According to HSE06, Gd2MgCrO6 (No. 2) has a maximum absolute local magnetic moment on Gd (atomic-sphere integration) of 6.87 Bohr magnetons and a maximum absolute local magnetic moment on Cr (atomic-sphere integration) of 1.67 Bohr magnetons.